First-principles data

The (001) surface of Y3Pt2Ga4 [C2/m] (15.4 Å film) was studied in r²SCAN, where its specific surface energy equals 1.25 J m⁻². Within HSEsol, the (10-10) face of Al3Ga2CuY3 [P-62m] (film thickness 17.9 Å) (remark: doubtful: it includes the strain energy of another functional's geometry) is found to have a specific surface energy of 1.47 J m⁻². Within HSE06, the (010) face of In4AuIrSr2 [Amm2] (film thickness 11.2 Å) (remark: doubtful: it includes the strain energy of another functional's geometry) is found to have a specific surface energy of 0.93 J m⁻². Within PET-OMat-S+D3(BJ) (machine-learned potential), the (010) surface of MgZnTe2 [Pna21] (8.9 Å film) is found to have a specific surface energy of 0.41 J m⁻². Within SevenNet-0 (machine-learned potential), the (100) face of BiAgBa [P4/nmm] (film thickness 10.0 Å) is found to have a specific surface energy of 0.34 J m⁻². Within r²SCAN, the (100) face of AuNb5 [Cmmm] (film thickness 4.6 Å) is found to have a specific surface energy of 2.13 J m⁻². Within optB88-vdW, the (100) face of ZnAuMg2Ba [I4mm] (film thickness 6.7 Å) (remark: doubtful: it includes the strain energy of another functional's geometry) is found to have a specific surface energy of 0.76 J m⁻². Within r2SCAN+SOC, the (010) surface of Sr2Cu2HfSe5 [C2/m] (8.0 Å film) (remark: doubtful: it includes the strain energy of another functional's geometry) is found to have a specific surface energy of 0.51 J m⁻². The (110) face of Ag5SF4 [I4/m] (film thickness 11.0 Å) was studied in OFR2 (remark: doubtful: it includes the strain energy of another functional's geometry), where its specific surface energy equals 0.48 J m⁻². The (010) surface of SnSi6C [Cm] (3.6 Å film) was studied in r²SCAN, where its specific surface energy equals 0.88 J m⁻². The (010) face of Ta2Zr4C5 [C2/m] (film thickness 9.7 Å) was studied in BLYP (remark: doubtful: it includes the strain energy of another functional's geometry), where its specific surface energy equals 3.14 J m⁻². Within r2SCAN+D3(BJ), the (11-20) face of BiCaBa2O6 [R-3] (film thickness 9.2 Å) is found to have a specific surface energy of 1.10 J m⁻².